compound & case & method & remark & Cu 2p3/2 core-level binding energy (CLBE, Fermi-level reference, aligned to one measured peak) [eV] & binding energy offset of the copper 2p3/2 photoemission peak from the substrate's own peak [eV] & initial-state component of the Cu 2p3/2 binding energy shift with respect to the substrate line [eV] & screening component of the substrate-referenced copper 2p3/2 binding-energy shift [eV] \\
\hline
clean (110) surface of copper & surface Cu atom (bonded to 7 Cu, and to C of the adsorbate; 0.1 Å above the adsorbate-free surface's top heavy atom; one of 2 alike) beside the adsorbed product of the step ZnEt2 → ZnEt* + Et*, coverage = 0.93/nm2 & r2SCAN ΔSCF on r2SCAN+rVV10 geometries & its lab check passed, but had no case like this; the product may have lower forms & 932.49 & -0.31 & -0.38 & 0.07 \\